DFT results

LDA on r2SCAN+rVV10 geometries predicts that a shorted capacitor of polar (Pca21) HfO2 (001) between C-ended TaC(111) electrodes (8 cation planes thick, rock-salt TaC strained to fit the film, single domain, polarization counted from cubic fluorite) (remark: not checked against measurements; an electrode reconstructed; an interface reacted) has an E_⊥ in the film (normal to the film plane, negative if opposing P) of 2.3 MV/cm.
r2SCAN+rVV10 predicts that ZnMe2 adsorbed on hydroxylated monoclinic ZrO2(-111), with 4.5 bridging OH per nm² (undissociated, 0.75 molecules/nm²) (remark: a bond of the surface opens) has a slab deformation energy of 0.53 eV, a deformation energy of the adsorbate of 0.75 eV, an adsorbate-slab interaction energy, excluding deformation energies of -2.63 eV and a non-local dispersion part of the adsorption energy of -0.38 eV.
a mean-field microkinetic model on RPBE//rev-vdW-DF2 (worse than guessing on published processes) gives thermal ALD, film: NiSi2, starting surface: NiSi2(111), Si-terminated, pulse sequence: Ni(CH2CHCH2)2, SiH3N(CH3)2 (doses: 10 Pa for 2 s then 100 Pa for 10 s, with 5 s purges) (remark: this model missed its lab check; growth from the precursor alone may be false; the model has no sink for the precursor's carbon, so any that stays limits growth; saturation is unsure, as dense layers rebuild the surface; no growth of NiSi2, with solid C favoured; that may be false, as this functional puts deposition too far uphill; not yet steady) a net Ni atom uptake per ALD cycle at 200 °C of 0.039 atoms/nm² and a net Si atom uptake per ALD cycle at 200 °C of 0.00 atoms/nm².
r2SCAN ΔSCF on r2SCAN+rVV10 geometries predicts that an N atom (bonded to 3 C; one of 2 alike) of intact adsorbed 1,3-dimethylimidazol-2-ylidene on amorphous SiO2 with 4.1 OH per nm² (coverage 0.69 per nm²) (remark: not checked against measurements; one small patch, and a learned potential made the glass; the surface is metastable, as it has a lower form; at best metastable, as a reacted form is lower) has a core-level N 1s binding-energy shift (relative to N bonded to 3 C in gaseous IMe) of 1.40 eV, an initial-state part of the N 1s shift (relative to N bonded to 3 C in gaseous IMe) of 2.16 eV and a final-state (screening) part of the N 1s shift (relative to N bonded to 3 C in gaseous IMe) of -0.76 eV.
r2SCAN with semicore states predicts that a Zn atom (bonded to 4 O at 1.95 to 2.01 Å) in amorphous oxide with a metal composition of In:Ga:Zn = 2:2:1 (quenched, defect-free, sample ID 5) (remark: such values missed their lab check; a learned potential made the glass) has a ⁶⁷Zn quadrupolar coupling constant C_Q of 20.0 MHz.
DFT (r2SCAN) predicts that Si on Hf's site next to interstitial H in monoclinic HfO2 [P21/c] (charge +1, C1 symmetry, local vibrational mode: the highest of 6, mainly a stretch of O-H) (remark: rough, as the stretch pulls hard on its neighbours) has a harmonic wavenumber of 3278 cm⁻¹, a harmonic frequency with the defect's H replaced by D of 2390 cm⁻¹ and a harmonic LVM frequency with one ¹⁶O located 0.99 Å from the defect H replaced by ¹⁸O of 3267 cm⁻¹.
ωB97X-D3(BJ) (ωB97X-V for some structures) gives the gas-phase oxidative addition Ru(cymene) + HI → RuH(cymene)I (cymene: p-cymene) an entropy of reaction at 298 K and 1 bar of -160.7 J/(mol K) and a ZPE contribution to the enthalpy of reaction of 14.7 kJ mol⁻¹.
one-shot HSE06 on r2SCAN+rVV10 orbitals and geometries gives a freestanding (-111)-oriented monoclinic HfO2 (P21/c) thin film with a thickness of 6 cation layers (no surface passivation, Mg incorporated on Hf sites of the uppermost cation layer, 1 per 44 Å² cell along with 1 oxygen vacancy) (remark: the same calculation in r2SCAN+rVV10 missed its lab check) a segregation energy from the film's middle (negative if favorable) of -1.703 eV per Mg.
r2SCAN-D4//ωB97X-D3(BJ) gives the gas-phase dissociative electron attachment e⁻ + InMe2(acac) → InMe2⁻ + acac (acac: acetylacetonato) (remark: not checked against measurements) a 0 K thermochemical threshold energy of 2.84 eV.
DFT (r2SCAN) predicts that Al substituting for Rh at the unstable stacking fault for 1/6[11-2] slip on (111) in Rh [Fm-3m, #225] has a Bader charge of Al at the site nearest the fault plane of 2.08 e, a d_NN(Al), site closest to fault plane of 2.617 Å, a net atomic charge of Al from Bader analysis, far from the fault of 2.12 e, a nearest-neighbor distance of Al far from the fault of 2.673 Å and a relaxation volume at a bulk-like site far from the fault plane of -0.2 Å3.
HSE06 on r2SCAN+rVV10 geometries predicts that rs-GaN with 12.5 cation% Ca and 12.5 cation% Ti (unstressed, disorder represented by a single Ga36Ca6Ti6N48 quasirandom cell) (remark: not checked against measurements) has a valence band edge relative to the wurtzite VBM, with levels aligned at the anions of -0.23 eV and a CBM offset from the wurtzite phase with alignment at the anions of 0.25 eV.
r2SCAN + Boltzmann transport gives eta2-CuAl (remark: this method missed its lab check) a phonon-limited electrical resistivity along the a axis at 295 K, ρ_xx of 5.74 μΩ·cm, an intrinsic (phonon) resistivity ρ_yy along b at 295 K of 3.98 μΩ·cm, a phonon-limited resistivity at 295 K, zz component of 4.81 μΩ·cm, a xz element of the intrinsic (phonon) resistivity tensor at 295 K of 0.680 μΩ·cm and an orientationally averaged phonon-limited resistivity at 295 K of 4.69 μΩ·cm.
PBE0-D3(BJ)//ωB97X-D3(BJ) predicts that the gas-phase DI channel e⁻ + POF2 → 2e⁻ + PF2⁺ + O (remark: not checked against measurements) has a 0 K thermochemical threshold energy of 14.08 eV.
optB88-vdW//r2SCAN+rVV10 gives the reaction MoCl5 → MoCl4* + Cl* at a full inhibitor layer of aniline (bound by aniline → C6H6N* + ½ H2; 2.0 per nm²), less one molecule per cell, on pristine Co(0001) (surface cell area 1.47 nm²) (remark: not checked against measurements; its electronic state is in doubt) a ΔE_rxn (separated reactants → adsorbed products) of -4.53 eV.
r2SCAN-D4/SMD//B3LYP-D4 gives the aqueous Si(CH2SiH3)2F-CH2SiH3 + H3O⁺ acid hydrolysis reaction (Si–C cleavage, cluster model of SiC or SiCO) (direct reaction in 1 M etchant without forming an adduct, 3 extra explicit solvent waters) (remark: this method missed its lab check; no saddle was found, so a constrained structure stands in for it; probably too high, as the hydronium must stay beside the bond) a Gibbs energy of the second transition state relative to the separated reactants (Si-O forms, Si-C breaks and H transfer, 25 °C) of 162.3 kJ/mol.
HSE06 on r2SCAN geometries gives an O atom (neighbours Zn at 1.94 Å (which has 3 O), Zn at 1.94 Å (4 O), Zn at 2.01 Å (5 O), Zn at 2.18 Å (5 O); 2.71 Å from the defect) at an O vacancy holding two H (charge +1; as two H on metals; the missing O was bonded to 1 In and 3 Zn; nearest metals Zn at 1.9 Å, Zn at 2.1 Å, Zn at 2.2 Å, In at 2.4 Å and Zn at 3.0 Å) in In-Zn-O in the amorphous phase (In:Zn at. ratio 1:3) (remark: a learned potential made the glass; the structure isn't a minimum in HSE06; this form is never the stable one in HSE06) a s contribution to the local spin moment in the PAW sphere of 0.001 electrons and a p-orbital spin population in the atom's PAW sphere of 0.076 electrons.